Calculated properties

## low-density amorphous InGaZnO4 (5.53 g/cm³), In atom (bonded to 6 O at 2.14 to 2.34 Å), non-defective cell, melt-quench realization 1
HSE06 on r2SCAN geometries results
remark: such values missed their lab check, which had only other elements; a learned potential made the glass
¹¹⁵In NMR quadrupolar coupling parameter C_Q: -163 MHz